Computed values

Compound; Symmetry; Functional; Remark; Electronic density of states near the Fermi level (within about 0.4 eV) [states/eV per atom]
ordered Sb2Se0.5S0.5; P3m1; DFT-LDA; doubtful; 0.466